| Crystal | Space group | Case | Method | Remark | Result |
|---|---|---|---|---|---|
| Ta3Zr3GaBi2 | P-62m | - | vdW-DF3-opt2 | doubtful: the cell's symmetry or starting geometry may have kept it from a lower structure | density of electronic states g(E) within roughly 0.4 eV on either side of the Fermi level 0.935 states/eV per atom |
| VCuZn6 | P4/mmm | neutral antisite vanadium on the Zn sublattice (next to 2 Cu, 2 V and 8 Zn), 32-atom supercell | HSE06 | - | density of electronic states g(E) within roughly 0.4 eV on either side of the Fermi level 0.288 states/eV per atom |
| Hf2TaS5Te | P3m1 | - | HSE06+D3(BJ) | - | density of electronic states g(E) within roughly 0.4 eV on either side of the Fermi level 0.269 states/eV per atom |
| Sc5Sb4Te | I4/mmm | - | r2SCAN | - | density of electronic states g(E) within roughly 0.4 eV on either side of the Fermi level 0.301 states/eV per atom |
| Be6NiZn | R-3m | Fe substituting for Be (next to 10 Be, 1 Ni and 3 Zn), 1 in 24 | r2SCAN | - | density of electronic states g(E) within roughly 0.4 eV on either side of the Fermi level 0.225 states/eV per atom; electron spin polarization in an energy window around E_F -5.21 %; total spin moment per cell 2.665 μB; highest spin magnetic moment among all atomic sites 2.207 μB |
| Fe7PtNi6 | P4/mmm | Mn substituting for Fe (site 1 of 4), 14.3% Mn | SCAN+rVV10 | - | density of electronic states g(E) within roughly 0.4 eV on either side of the Fermi level 0.627 states/eV per atom; electron spin polarization in an energy window around E_F -46.81 %; total spin moment per cell 24.84 μB; highest spin magnetic moment among all atomic sites 3.492 μB |
| Mn4Co8PbSb3 | Pm-3m | - | r2SCAN | - | density of electronic states g(E) within roughly 0.4 eV on either side of the Fermi level 0.274 states/eV per atom; electron spin polarization in an energy window around E_F 63.00 %; highest spin magnetic moment among all atomic sites 3.629 μB; formation energy referenced to the Fm-3m phases of MnCo2Pb and MnCo2Sb -9.159 meV/atom |
| Zr5P2S4 | R-3m | - | rVV10 | - | density of electronic states g(E) within roughly 0.4 eV on either side of the Fermi level 0.391 states/eV per atom |
| rhombohedral Sb | R-3m | Y(Sb), x_Y = 1.85% | HSE06 | - | density of electronic states g(E) within roughly 0.4 eV on either side of the Fermi level 0.116 states/eV per atom |
| ZrCoZn | P31m | Ru(Co) (9-fold site), 1 of 9 replaced | r2SCAN | - | density of electronic states g(E) within roughly 0.4 eV on either side of the Fermi level 0.819 states/eV per atom |
| HfTa4Si3 | I4/mcm | - | r2SCAN | - | density of electronic states g(E) within roughly 0.4 eV on either side of the Fermi level 0.553 states/eV per atom |
| Sr2CaPt8Pd | C2/m | V(Pt)[0] (6-fold site), 36-atom supercell | PBEsol | - | density of electronic states g(E) within roughly 0.4 eV on either side of the Fermi level 0.590 states/eV per atom |
| Ti6C5O | C2/m | - | PBEsol | - | density of electronic states g(E) within roughly 0.4 eV on either side of the Fermi level 0.272 states/eV per atom |
| AgC2S2O6F6 | P-1 | - | HSE06+D3(BJ) | - | density of electronic states g(E) within roughly 0.4 eV on either side of the Fermi level 0.097 states/eV per atom |
| MgLaSn | P63/mmc | - | BLYP | - | density of electronic states g(E) within roughly 0.4 eV on either side of the Fermi level 0.605 states/eV per atom |
| Fe5Si3 | P63/mcm | Li substituting for Fe (8-fold site), 10% Li | r2SCAN | doubtful | density of electronic states g(E) within roughly 0.4 eV on either side of the Fermi level 0.588 states/eV per atom; electron spin polarization in an energy window around E_F -47.07 %; total spin moment per cell 14.01 μB; highest spin magnetic moment among all atomic sites 2.085 μB |
| Ca2RhZn3 | R-3m | V(Rh)[0], 24-atom supercell | r2SCAN-L | - | density of electronic states g(E) within roughly 0.4 eV on either side of the Fermi level 0.559 states/eV per atom |
| YbCuBi | Cmc21 | - | HSE06 | - | density of electronic states g(E) within roughly 0.4 eV on either side of the Fermi level 0.059 states/eV per atom |
| ordered Zr2Ga0.5Al0.5 | P4/mcc | Zr(Al)[0], 24-atom supercell | HSE06 | - | density of electronic states g(E) within roughly 0.4 eV on either side of the Fermi level 0.685 states/eV per atom |
| SnPt7Al4 | Cm | far pair | PBEsol | - | density of electronic states g(E) within roughly 0.4 eV on either side of the Fermi level 0.348 states/eV per atom |
| NiAs-type AlAs | P63/mmc | Be substituting for Al, 1 in 18 | SCAN+rVV10 | - | density of electronic states g(E) within roughly 0.4 eV on either side of the Fermi level 0.240 states/eV per atom |
| La5Sn3O | P6_3/mcm | Bi(Sn), 1 of 12 replaced | PBEsol | - | density of electronic states g(E) within roughly 0.4 eV on either side of the Fermi level 0.707 states/eV per atom |
| Ir2ZnGa | Fm-3m | V(Ir)[0], 32-atom supercell | LDA | - | density of electronic states g(E) within roughly 0.4 eV on either side of the Fermi level 0.345 states/eV per atom |
| γ-Ti3O5 | C2/c | S(O) (site 1 of 3), 1 of 20 replaced | r2SCAN | - | density of electronic states g(E) within roughly 0.4 eV on either side of the Fermi level 0.665 states/eV per atom |